1. YWB₄ [Pbam]: HSEsol average volume per atom 10 Å3/atom
2. Heusler Ru2TiSn [Fm-3m]: r2SCAN bulk modulus B 225 GPa
3. Zr₃₆Cd₁₅In₃N₁₉ [P3m1], neutral missing N atom: r2SCAN change in total supercell magnetisation on introducing a vacancy 0.00 μB
4. AgGa₃V₂O₁₀ [R3̄m]: r²SCAN+rVV10 net magnetization 0.0 μB per atom